HSE06 run on Ga2CS (space group I-42d), -3.6% isotropic strain within the (100) plane finished: calculated smallest direct gap = 2.229 eV
TASK run on tribarium diarsenide (space group P-3m1) finished: calculated smallest direct gap = 1.235 eV